Calculated properties

LAK with a full core hole on r²SCAN geometries run on amorphous InGaZnO_x (In/Ga/Zn molar ratio 3/1/2), O atom (neighbours Zn at 1.89 Å (which has 4 O), Zn at 1.97 Å (4 O), In at 2.35 Å (6 O), In at 2.40 Å (6 O)), defect-free, melt-quenched sample 7, broadened by 1 eV, energy scale aligned to the experimental peak of ZnO (remark: such values missed their lab check; a learned potential made the glass) finished: O K-edge onset energy (σ = 0.25 Mb) = 531.07 eV, center of mass of the O K-edge XAS spectrum between 528 and 548 eV = 538.22 eV, O K-edge XANES peak energy (peak 1 of 2) = 533.4 eV, O K-edge absorption peak energy (2nd of 2 peaks) = 537.3 eV
RPBE//r²SCAN+rVV10 run on Ge(110) surface with H termination, reaction GeH3SiH3(g) + H* → SiH3* + GeH4(g) (exchange with a surface group; the two bonds swap partners) at a surface Ge atom, 1.36 nm² simulation cell (remark: not checked against measurements) finished: adsorption energy before reaction (negative if bound) = 0.15 eV, energy of reaction between isolated reactants and isolated products = 0.06 eV, energy of reaction from isolated reactants to adsorbed products, before any product desorbs = 0.15 eV, desorption energy E_des (gaseous product) = -0.09 eV
RPBE//rev-vdW-DF2 run on NH3 adsorbed on the (10-15) surface of Ru precovered with 1.2 chd per nm², 1.69 nm² cell, chd: 1,3-cyclohexadiene (remark: the same calculation in rev-vdW-DF2 missed its lab check on clean surfaces; the clean surface's cell may differ in width) finished: ΔE_ads relative to the clean surface (positive = weaker adsorption) = 0.23 eV
RPBE//rev-vdW-DF2 run on elementary step CH3NH* + * → CH3* + NH* on Al-terminated NiAl(100) (remark: not checked against measurements) finished: reaction energy for separately adsorbed reactants and products = -0.36 eV
RPBE on r²SCAN geometries run on Nb4N3 (I4/mmm), Cd on N's site, the lowest of the inequivalent sites (remark: not checked against measurements) finished: E_sol(Cd) vs. bulk Cd and N2 = 8.86 eV
LAK on r²SCAN geometries run on a-InGaO (In:Ga = 3:1), In atom (bonded to 6 O; 3.15 Å from the defect) at interstitial H (charge -1; as a hydroxyl; nearest metals In at 2.6 Å, In at 2.6 Å, In at 2.7 Å, In at 2.7 Å and In at 3.1 Å) (remark: such values missed their lab check, which had only other elements; a learned potential made the glass; metals trap two of the electrons, and in HSE06 such forms are almost never as stable as charge +1; includes a lasting rearrangement of the glass) finished: ¹¹⁵In nuclear quadrupole coupling constant (C_Q) = -226 MHz
DD-PBE0 on HSE06 geometries run on zinc blende SiGe, manganese interstitial (Mn_i), an ordered alloy, charge 0, spin 3/2, about C3v symmetry, nucleus: Mn with 4 Si at 2.43 to 2.53 Å and 6 Ge at 2.77 to 2.86 Å, part of the defect and with the most spin (remark: the ground state is unsure) finished: atomic spin population (Voronoi partitioning) = 3.156 electrons
r2SCAN run on Ta4N5 (I4/m), hydrogen hopping between interstitial positions (remark: not checked against measurements) finished: 3D migration energy barrier Em without zero-point correction = 2.03 eV, zero-point-corrected energy barrier to three-dimensional migration = 1.95 eV
RPBE on rescaled r²SCAN geometries run on Mo2C (Pbcn), sulfur interstitial (S_i), another low-lying site, S displaces C and occupies its site, adjacent to 6 Mo (host C off the lattice sites), 0.06 Å from the nearest ideal C site (remark: not checked against measurements; the lowest interstitial has a host atom off its site, which may take a high barrier to reach) finished: energy relative to r2SCAN's most stable site (S next to 6 Mo, host C displaced off the lattice sites), without zero-point energy = 0.04 eV
HSE06 ΔSCF run on HfO2/nitrided SiO2 on Si(001), Hf atom (bonded to 5 O at 1.97 to 2.29 Å and 1 N at 2.25 Å; 2.1 Å into the amorphous HfO2 from the SiO2/HfO2 interface nearest the channel's upper face) in a stack (remark: atoms' shifts narrowly missed their lab check; one small model of the interface; a final state kept from drawing electrons into an empty level; the frozen core made Hf's shifts 21% too large in test molecules) finished: Hf 4f BE shift (reference: mean peak position inside the amorphous HfO2 film) = -0.56 eV
HSE06 + one-dimensional multiphonon theory run on rhombohedral AlLaO3 (R-3c), lanthanum-site vacancy (V_La), spin state with total moment 2 μB for defect charge -1 and 1 μB for defect charge -2 (remark: the carrier changes its orbital on the way; from an extrapolated curve; near or past the s-wave limit, so it only shows fast capture; such values missed their lab check badly, and real capture can be far faster) finished: hole-capture cross section of the -2 charge state at 300 K, direct multiphonon process = 5.2e-14 cm², hole-capture cross section of the -2 charge state at 150 K, direct multiphonon process = 7.6e-14 cm², hole-capture cross section of the -2 charge state at 450 K, direct multiphonon process = 4e-14 cm², direct multiphonon rate coefficient for hole capture at T = 300 K into the defect with initial charge q = -2 = 3.7e-07 cm³/s, Ea of the hole-capture cross-section σp(T) around 300 K (initial charge state q = -2) = -0.01 eV
PBEsol ΔSCF on r²SCAN+rVV10 geometries run on NiSi(010) (clean surface, Pnma indexing, b = shortest axis), C atom (bonded to 2 H, N and C; one of 2 alike) of intact adsorbed SiH3(NEt2), 0.89 nm⁻² coverage (remark: its lab check passed, but had no case like this; the thin slab distorts; the surface is metastable, as it has a lower form) finished: binding energy of the C 1s photoemission line (zero at the Fermi level, calibrated using one measured line) = 285.92 eV
RPBE on rescaled r²SCAN geometries run on Ta2C (P-3m1), chlorine hopping between interstitial positions, resting state: Cl_C + kicked-out C (remark: not checked against measurements; the lowest interstitial has a host atom off its site, which may take a high barrier to reach; in the undisturbed crystal it would dissolve less, bind to vacancies more strongly and perhaps move faster; one hop wasn't confirmed by a DFT saddle, so a barrier may be higher; reaching this path from the most stable site may cost more) finished: 3D migration energy barrier Em without zero-point correction = 3.54 eV, activation energy for three-dimensional migration including r2SCAN zero-point energy = 3.53 eV
r2SCAN run on Si dangling bond (backed by three C) with added OH near the interface of Al2O3 on 4H-SiC(0001), in the 4H-SiC, 0.9 Å away from interface 1 with Al2O3, Si face (0001) (remark: one site in one model; the site was built around H, so may be tight; a lower structure may be missing; its depth differs with its charge; not checked against measurements) finished: passivation reaction energy (negative if exothermic) exchanging atoms with O2 molecules and H2 molecules (Fermi level at mid-gap of 4H-SiC) = -5.45 eV, energy of passivation by H2O with release of 1/2 H2 (exothermic if negative), Fermi level at mid-gap of 4H-SiC = -2.96 eV
r2SCAN run on a regular Si-Si bond near the interface of SiO2 on relaxed Si0.5Ge0.5(001), 0.7 Å into the Si0.5Ge0.5 from interface 2, total charge 0, reaction: Si-Si + HF → Si-F + H-Si (remark: one path at one site in one model; only H's modes are counted; not checked against measurements) finished: zero-point energy correction to the forward activation energy, with hydrogen = -0.167 eV, ΔE_ZPE‡ (forward, D) = -0.118 eV, zero-point vibrational energy correction to the reverse activation barrier, ordinary hydrogen (¹H) = -0.090 eV, zero-point correction to the reverse barrier with deuterium = -0.063 eV, ΔZPE of reaction for H = -0.077 eV, reaction-energy shift from zero-point motion for ²H = -0.054 eV
B3LYP-D4/C-PCM run on first transition state in the aqueous cleavage of the Ge-O bond of GeH2(GeH3)-OH (a cluster model of germanium) by water, 3 further explicit waters, in pure water, associative path; at this point: Ge-O forms and 2 H transfers finished: interatomic distance r(Ge-O) for the bond to the departing group = 2.095 Å, imag. freq. (abs. value) = 426 1/cm, Ge···O distance for the bond being formed = 2.242 Å, angle between the forming bond and the leaving-group bond = 169 °
r²SCAN on HSE06 geometries run on monoclinic HfO2 (P21/c), Lu on Hf's site next to Zr on Hf's site, charge +1, spin 1, about C1 symmetry finished: integrated spin density summed over all Hf sites = -0.06 electrons, integrated spin density summed over all Lu sites = 0.03 electrons, integrated spin density summed over all O sites = 2.06 electrons, integrated spin density summed over all Zr sites = -0.02 electrons
r2SCAN run on a-InZnO (In:Zn = 1:2), Zn atom (bonded to 4 O; 2.63 Å from the defect) at interstitial H (charge -1; as H on metal; nearest metals Zn at 1.7 Å, Zn at 1.7 Å, Zn at 2.6 Å, Zn at 2.7 Å and Zn at 2.9 Å) (remark: not checked against measurements; a learned potential made the glass; usually not the lowest form at this charge; includes a lasting rearrangement of the glass; without the cell's charged background, about 0.2 eV higher per unit of positive charge; with the core hole its sign may differ) finished: initial-state contribution to the Zn 1s binding energy shift from the average over Zn atoms in the defect-free film = -0.31 eV, ΔEB(Zn 1s, initial state) with respect to the same site in the defect-free cell = -0.39 eV
LC-ωPBE-D3(BJ)/SMD//B3LYP-D4 run on the aqueous oxidation of the Si-Ge bond of SiH3-GeH3 (a cluster model of SiGe) by peracetic acid with HF, 3 further explicit waters, etchant at 1 mol/L, its parts already together, one-step oxidation (remark: this method missed its lab check) finished: reactant-complex free energy at 25 °C, referenced to the free reactants = 24.2 kJ/mol, ΔGTS relative to separated reactants, Si-O formation, Ge-O formation, Si-Ge scission, O-O scission and transfer of 2 H, 25 °C = 136.7 kJ/mol, G_rel of the product complex (25 °C, reference: infinitely separated reactants) = -409.7 kJ/mol
RPBE on r²SCAN+rVV10 geometries run on MFM capacitor at V = 0 (film: Pca21 ZrO2 (001), both electrodes: Pt (111)), MFM stack with abrupt interfaces, single-domain FE of 8 cation layers, FCC platinum strained to the FE lattice, P counted from nonpolar cubic fluorite (remark: the same calculation in HSE06 missed its lab check; the electrode is strained by up to 5.3%; an electrode reconstructed) finished: depth of the valence-band maximum below the electrode Fermi level (P toward the interface) = 1.30 eV
binary-encounter-Bethe (BEB) theory on G0W0 levels//ωB97X-D3(BJ) run on gaseous InCl(OH)2, name: chlorodihydroxoindium (remark: not checked against measurements) finished: electron energy at the ionization cross section maximum = 86 eV
PBEsol on r²SCAN geometries run on Ta (Im-3m), palladium hopping between interstitial positions (remark: not checked against measurements) finished: transition-state solution energy of Pd, highest saddle, vs. elemental bulk Pd = 3.75 eV
r2SCAN run on a-GaZnO (Ga:Zn = 2:1), Ga atom (with a share of the trapped electrons; neighbours O at 1.90, 1.95 and 1.95 Å; nearest metal Ga at 2.50 Å; 1.09 Å from the defect) at an O vacancy with one H 3.0 Å away (charge -1; as H on metal; the missing O was bonded to 2 Ga and 2 Zn; the metals nearest to the vacant site are Ga at 1.1 Å, Ga at 1.7 Å, Zn at 2.5 Å, Ga at 3.2 Å and Zn at 3.4 Å) (remark: not checked against measurements; a learned potential made the glass; metals trap two of the electrons; includes a lasting rearrangement of the glass; without the cell's charged background, about 0.2 eV higher per unit of positive charge; with the core hole its sign may differ) finished: initial-state contribution to the Ga 1s binding energy shift from the average over Ga atoms in the defect-free film = 0.11 eV, ΔEB(Ga 1s, initial state) with respect to the same site in the defect-free cell = 0.42 eV
harmonic transition-state theory on r²SCAN+rVV10//rev-vdW-DF2 run on CH3CH2I* → C2H5* + I* on Rh(111) with 2.5 nm⁻² of preadsorbed N,N'-dimethylacetamidinate, 1.57 nm² cell, Me-amd: N,N'-dimethylacetamidinate (remark: the same calculation in rev-vdW-DF2 missed its lab check on clean surfaces' barriers; any barrier to entering the layer is left out; the slab's lower magnetic state isn't used) finished: log10 of the reactive uptake coefficient at 300 °C, excluding site blocking by the layer = 0.0
r2SCAN run on zinc-blende GaAs (F-43m), Be on Ga's site next to O on As's site, charge 0, atom: Be with 3 As at 2.21 Å, part of the defect finished: net Bader charge on Be in the ground state = 1.55 e
r²SCAN+rVV10 run on amorphous Zn2SiO4 network, reaction Si-O + H2 → Si-H + H-O of one molecule with one Si-O bond, at a representative 1.68 Å Si–O bond, attacked Si coordinated by 4 O, leaving O by 1 Si and 3 Zn at 87°, 108° and 108° to the bond (remark: a learned potential made the glass; other bonds change too; reducing the cations instead may be far more favourable) finished: zero-point energy correction to the reaction energy (relative to the free gas and the empty glass) = 0.29 eV
r²SCAN+rVV10 run on B2H6 adsorbed on the clean Ti(0001) surface, coverage 0.84 per nm², reacted: split into BH2 (on Ti), BH3 (on Ti) and H (on Ti), 3 B-H bonds opened (remark: the slab's magnetism is unchecked; the slab's magnetism is probably much exaggerated) finished: change in work function on adsorption (ΔΦ) = 0.23 eV, magnitude of the net Hirshfeld spin moment on the adsorbate = 0.31 μB
HSE06-D3(BJ)//r²SCAN+rVV10 run on dimerized Si(100)-(2×1) with one terminal Si-Br bond per dimer atom, etch step (*Si)2(*SiBr)SiBr + H2O(g) → (*Si)2SiBr(OH) + *SiHBr (H2O breaking the Si-Si dimer bond), lateral cell size: 1.18 nm² (remark: r2SCAN+rVV10 missed its lab check on barriers) finished: activation energy from the adsorbed state = 1.87 eV, Ea,overall (largest value of later-state energy minus earlier-state energy) = 1.87 eV
ωB97M-V/SMD//B3LYP-D4 with 12 explicit outer waters and a learned potential's vibrations run on aqueous conversion of [Bi(C5H7O2)(OH)(H2O)2]⁺ (square pyramidal, singlet, ligand bound by 2 carbonyl O) to [Bi(C5H7O2)(OH)(H2O)4]⁺ (pentagonal bipyramidal, singlet, ligand bound by 2 carbonyl O), balanced by liquid water; ligand, in any protonation state: acetylacetonate (remark: not checked against measurements; unsure by about 10 kJ/mol) finished: standard Gibbs energy change (ΔG°, 25 °C) = 8.0 kJ/mol
r2SCAN run on zircon-type HfSiO4, silicon–silicon complex (Si_Hf–Si_Hf), charge +3, C1 symmetry, local vibrational mode: the highest of 4 found about its light atoms, in a phonon gap (remark: further local modes may be missing) finished: fraction of the mode's kinetic energy on an O atom 1.60 Å from the defect's Si (larger fraction of 2 such atoms) = 0.19, modal KE fraction (nearby Si, higher value of 2) = 0.17, proportion of the vibrational mode's kinetic energy carried by one atom of the defect's silicon pair = 0.12, squared amplitude of the normalised mass-weighted eigenvector on one O atom at a distance of 1.72 Å from the defect Si = 0.10, proportion of the vibrational mode's kinetic energy carried by the other atom of the defect's Si pair = 0.06, squared amplitude of the normalised mass-weighted eigenvector on one O atom at a distance of 1.64 Å from the defect Si = 0.05
harmonic transition-state theory on rev-vdW-DF2 run on bond-breaking step H2O* → OH* + hydrogen adatom on molybdenum (321) with a preadsorbed C6H6 density of 1.2 nm⁻², periodic surface cell of 1.67 square nanometres (remark: this method missed its lab check on clean surfaces' barriers) finished: log10 of the forward rate coefficient in s⁻¹ at 200 °C = 9.8, log10 of the forward rate coefficient in s⁻¹ at 300 °C = 10.4, log10 of the forward rate coefficient in s⁻¹ at 400 °C = 10.7, common logarithm of the rate constant of the back reaction in s⁻¹ per site, at 300 °C and unit coverages = -4.4
DD-RSH-CAM run on Dy2O3 (Ia-3), substitutional lithium on the dysprosium site (Li_Dy), at the 8a Wyckoff position with 6 O nearest neighbours, average distance 2.28 Å finished: luminescence band width at 300 K for capture of an electron by the defect with charge -1 = 0.70 eV